Calculations on the removal of one surface atom as RuH2(g) on initially clean Ru(10-10) after adsorption of 26.2 H atoms per nm² (surface unit cell of 0.92 nm²) with rev-vdW-DF2//r2SCAN+rVV10 (remark: not checked against measurements; an upper bound; its electronic state is in doubt; r2SCAN+rVV10's magnetism here may be an artefact) yield a removal energy (at the easiest site found, with any ligands taken from the surface) of 6.55 eV.
With RPBE//r2SCAN+rVV10, we obtain for the removal of one surface atom as SiCl4(g) on α-quartz SiO2(0001) after exchange of 4.9 O/nm² for Cl at a Cl:O ratio of 2:1, starting from the bare siloxane termination (surface unit cell of 1.44 nm²) (remark: not checked against measurements; a rebuilt layer, which a real surface needn't reach; an upper bound) a removal energy (at the easiest site found, with any ligands taken from the surface) of 0.15 eV.